First-principles data

| formula | case | method | remark | projectile kinetic energy at 1.3 fs [eV] | projectile kinetic energy at 24 fs [eV] | projectile kinetic energy at 44.4 fs [eV] | projectile kinetic energy at 64.9 fs [eV] | projectile kinetic energy at 86.4 fs [eV] | projectile kinetic energy at 96.3 fs [eV] |
|---|---|---|---|---|---|---|---|---|---|
| bare Pt(111) | one impact of a neutral 6.8 eV Xe atom, incident at 30° from the normal, on a line that passes 1.75 Å from Pt at the top and 1.50 Å from Pt at the top, slab at 0 K, depths below the host's highest atom, negative above it | r2SCAN molecular dynamics | one trajectory, not a mean | 6.86 | 6.91 | 6.93 | 6.67 | 5.01 | 3.88 |